First-principles data

orthorhombic AgPd3 [Pmm2] by r2SCAN meta-GGA -> Re εr at 633 nm wavelength -8.6, imaginary part of the relative permittivity at 633 nm 17
orthorhombic FeCuPb2Sr2O6 [Pnc2] by r2SCAN+U -> elastic tensor component C44 39.1 GPa, elastic tensor component C55 17.9 GPa, elastic tensor component C66 28.4 GPa
monoclinic Tl2Ge2S5 [C2/c] by r2SCAN+rVV10 shifted to the HSE06 gap -> lowest photon energy with direct absorption coefficient α_dir ≥ 1 μm⁻¹ 3.00 eV, theoretical onset energy in excess of the band gap Eg 0.23 eV, lowest photon energy with direct absorption coefficient α_dir ≥ 10 μm⁻¹ 3.31 eV, absorption coefficient at 589 nm from direct transitions 0.00 per μm, ideal solar cell efficiency for a 0.5 μm thick absorber with direct absorption only 4.3 %
trigonal AgTeF6 [P-31c] by r2SCAN meta-GGA -> ΔHf -1.86 eV per atom
rhombohedral ZrNp3Cs3Se8 [R-3m] by r2SCAN+rVV10 -> on-site magnetic moment m_Np 3.71 μ_B, on-site magnetic moment m_Zr 0.08 μ_B
monoclinic CoBaSbO5 [C2/c] by r2SCAN+U -> mean Bader effective charge QB of Ba 1.63 e, mean Bader effective charge QB of Co 1.65 e, mean Bader effective charge QB of Sb 3.08 e, mean Bader effective charge QB of O -1.27 e
hexagonal CeHTe [P-6m2] by r2SCAN meta-GGA -> principal EFG component Vzz at the H site -0.33 ×10²¹ V/m², EFG asymmetry (H) 0.03, unsigned quadrupole coupling constant (QCC) of H 0.023 MHz, highest ν_NQR(H) 0.017 MHz, principal EFG component Vzz at the Te site 6.46 ×10²¹ V/m², EFG asymmetry (Te) 0.06
orthorhombic CoCrP [Pnma] by r2SCAN meta-GGA -> mean Bader effective charge QB of Cr 0.98 e, mean Bader effective charge QB of Co -0.06 e, mean Bader effective charge QB of P -0.92 e
monoclinic Mn4LaGe6 [Cm] by r2SCAN meta-GGA -> magnetisation μ0M 0.41 T, Fermi-level spin polarization -80 %
orthorhombic CuPd8V2 [Immm] by r2SCAN meta-GGA -> unsigned quadrupole coupling constant (QCC) of Cu 7.80 MHz, highest ν_NQR(Cu) 4.27 MHz
monoclinic La6C2NSe3 [C2/m] by r2SCAN meta-GGA -> wavelength of the dip in reflectivity 540 nm, dip reflectance 22 %
tetragonal Mn2ZrSi2 [I4/mmm] by r2SCAN meta-GGA -> volume-specific absorption cross-section σ_abs/V of a small sphere in H₂O (400–700 nm) 16 μm²/μm³, volume-specific absorption cross-section σ_abs/V of a small sphere in H₂O (700–1350 nm) 5.8 μm²/μm³